DFT results

C solute at an asymmetric (10 6̄ 4̄ 1)/(8 6̄ 2̄ 9̄) boundary (θ = 70°) in HCP Ru, lowest-lying configuration found, 7.94 solute atoms nm⁻²
functional: PBEsol
remark: not checked against measurements; the solute changed the boundary's structure
segregation energy from its most stable site in bulk Ru (negative if bound) (mean per solute atom): -1.43 eV